Simulation summary

According to BEEF-vdW, Mg2Pt4AlGa3 (No. 42) (remark: doubtful: it includes the strain energy of another functional's geometry) has a mixing energy relative to MgPt2Ga2 and MgPt2Al2 in the Pmmn structure of 1.071 meV per atom.